Compound; Space group; System; Functional; Result
GeSc2STe3; R3m; -1% biaxial strain in the (0001) plane; rev-vdW-DF2; density of states within about 0.2 eV of the Fermi level 0.267 states/eV per atom
LiZrIn6; P4/mmm; -; hybrid DFT (HSE06); density of states within about 0.2 eV of the Fermi level 0.328 states/eV per atom
Ge2HfNb; Imm2; cell parameters taken from HfMoGe2; MS-PBEl; "density of states within about 0.2 eV of the Fermi level 0.832 states/eV per atom; mean Fermi velocity 2.354 10⁵ m/s"
Al3As2InN2; P3m1; -; r²SCAN+SOC; density of states within about 0.2 eV of the Fermi level 0.071 states/eV per atom
La3RuSb; Pm-3m; -; HISS; "density of states within about 0.2 eV of the Fermi level 0.691 states/eV per atom; shear modulus (Hill average) 22.62 GPa; Young's modulus (Hill average) 59.90 GPa; Poisson's ratio (Hill average) 0.324; longitudinal speed of sound in a polycrystal 3.608 km/s; transverse speed of sound in a polycrystal 1.841 km/s"
Pd3RhZn4; P4/mmm; -; vdW-DF-C09; density of states within about 0.2 eV of the Fermi level 0.230 states/eV per atom
TiVZn4; P4/mmm; -; hybrid DFT (HSE06); "density of states within about 0.2 eV of the Fermi level 0.410 states/eV per atom; shear modulus (Hill average) 63.05 GPa; Young's modulus (Hill average) 159.4 GPa; elastic constant C11 196.8 GPa; elastic constant C12 62.11 GPa; elastic constant C13 88.47 GPa"
NiPtSi4; R-3m; -; DFT (PBEsol); "density of states within about 0.2 eV of the Fermi level 0.315 states/eV per atom; Drude plasma energy (mean over directions) 5.318 eV; Drude plasma energy (in the basal plane) 5.511 eV; Drude plasma energy (along c) 4.909 eV; resistivity times mean free path, ρλ (mean over directions) 12.92 10⁻¹⁶ Ω m²; resistivity times mean free path, ρλ (in the basal plane) 11.70 10⁻¹⁶ Ω m²"
CdCuPt2; P4/mmm; -; hybrid DFT (HSE06); "density of states within about 0.2 eV of the Fermi level 0.281 states/eV per atom; mean Fermi velocity 10.57 10⁵ m/s"
Al6FeGa2; P-62m; -; hybrid DFT (HSE06); "density of states within about 0.2 eV of the Fermi level 0.241 states/eV per atom; spin polarisation near the Fermi level 4.50 %; largest spin moment on one atom 1.352 μB"
Au3In; P63/mmc; -; DFT (PBEsol); density of states within about 0.2 eV of the Fermi level 0.331 states/eV per atom
AlCaFe3Zn; P2/m; -; optB88-vdW; "density of states within about 0.2 eV of the Fermi level 0.936 states/eV per atom; spin polarisation near the Fermi level -48.70 %; largest spin moment on one atom 2.100 μB"
GeMn2Pt; P4/mmm; under uniaxial strain of -1.2% in the [100] direction; hybrid DFT (HSE06); "density of states within about 0.2 eV of the Fermi level 0.314 states/eV per atom; spin polarisation near the Fermi level -5.78 %; largest spin moment on one atom 4.334 μB; energy relative to the unstrained cell 0.765 meV/atom; uniaxial stress, positive in tension -1.272 GPa"
Ga2VZn; P4/mmm; -; AM05; "density of states within about 0.2 eV of the Fermi level 0.833 states/eV per atom; mean Fermi velocity 2.790 10⁵ m/s; spin polarisation near the Fermi level 36.17 %; largest spin moment on one atom 0.387 μB"
AsCuZn2; Fm-3m; -; SCAN; "density of states within about 0.2 eV of the Fermi level 0.209 states/eV per atom; mean Fermi velocity 8.496 10⁵ m/s"
Au2CuPt3; P-3m1; under uniaxial strain of -1% in the [1-100] direction; DFT (r2SCAN); "density of states within about 0.2 eV of the Fermi level 0.486 states/eV per atom; energy relative to the unstrained cell 1.066 meV/atom; uniaxial stress, positive in tension -2.239 GPa"
In3Ir2Sc3; P-62m; -; HISS; density of states within about 0.2 eV of the Fermi level 0.621 states/eV per atom
La2ZnIn; Pmm2; -; DFT (PBEsol); "density of states within about 0.2 eV of the Fermi level 0.850 states/eV per atom; mean Fermi velocity 2.630 10⁵ m/s; shear modulus (Hill average) 20.94 GPa; Young's modulus (Hill average) 53.29 GPa; Drude plasma energy (mean over directions) 2.846 eV; resistivity times mean free path, ρλ (mean over directions) 18.70 10⁻¹⁶ Ω m²"
AuCa3N; Pm-3m; -; HSE12s; density of states within about 0.2 eV of the Fermi level 0.459 states/eV per atom
CaTiSb2; R3m; -; MS0; "density of states within about 0.2 eV of the Fermi level 0.373 states/eV per atom; mean Fermi velocity 4.354 10⁵ m/s"
CuMgNiSc; F-43m; -; SCAN; "density of states within about 0.2 eV of the Fermi level 0.624 states/eV per atom; mean Fermi velocity 5.697 10⁵ m/s"
AgAu2Cu2; C2/c; +1.5% (001) biaxial strain, out-of-plane dimension fixed; DFT (PBEsol); "density of states within about 0.2 eV of the Fermi level 0.283 states/eV per atom; energy relative to the unstrained cell 6.865 meV/atom; mean in-plane stress, positive in tension 4.715 GPa"
BaCdPt4; F-43m; biaxially strained by -2% in the (001) plane; r²SCAN+SOC; "density of states within about 0.2 eV of the Fermi level 0.733 states/eV per atom; energy relative to the unstrained cell 9.028 meV/atom; mean in-plane stress, positive in tension -3.841 GPa"
GaInSb2; R3m; -; rev-vdW-DF2; density of states within about 0.2 eV of the Fermi level 0.043 states/eV per atom
BrClTa; P3m1; -; r²SCAN+D3(BJ); "density of states within about 0.2 eV of the Fermi level 0.377 states/eV per atom; mean Fermi velocity 5.838 10⁵ m/s"
Ni2CoIn3; Cmmm; on the lattice of Ni2AuIn3; r²SCAN+rVV10; "density of states within about 0.2 eV of the Fermi level 0.581 states/eV per atom; spin polarisation near the Fermi level -41.46 %; largest spin moment on one atom 1.862 μB"
AgIn2; Fm-3m; -; DFT (r2SCAN); "density of states within about 0.2 eV of the Fermi level 0.349 states/eV per atom; mean Fermi velocity 13.03 10⁵ m/s; shear modulus (Hill average) 17.02 GPa; Young's modulus (Hill average) 46.29 GPa; elastic constant C11 71.81 GPa; elastic constant C12 46.70 GPa"
AlCu2Sn3; Fmm2; -3.6% [010] uniaxial strain, lateral dimensions fixed; BEEF-vdW; "density of states within about 0.2 eV of the Fermi level 0.377 states/eV per atom; energy relative to the unstrained cell 9.106 meV/atom; uniaxial stress, positive in tension -4.127 GPa"
AsNi5Si; P4/mmm; under uniaxial strain of +1% in the [001] direction; DFT (r2SCAN); "density of states within about 0.2 eV of the Fermi level 0.531 states/eV per atom; energy relative to the unstrained cell 0.273 meV/atom; uniaxial stress, positive in tension 0.889 GPa"
AlCoIrZr; F-43m; -; DFT (r2SCAN); "density of states within about 0.2 eV of the Fermi level 0.264 states/eV per atom; mean Fermi velocity 4.892 10⁵ m/s; spin polarisation near the Fermi level 99.90 %; shear modulus (Hill average) 85.35 GPa; Young's modulus (Hill average) 222.3 GPa; elastic constant C11 273.8 GPa"
Ca2RuIrGaSi; Pmm2; +6.75% shear strain between [010] and [100]; hybrid DFT (HSE06); "density of states within about 0.2 eV of the Fermi level 0.179 states/eV per atom; energy relative to the unstrained cell 23.71 meV/atom; shear stress 5.386 GPa"
Al6NbTa; C2/m; -; HISS; density of states within about 0.2 eV of the Fermi level 0.086 states/eV per atom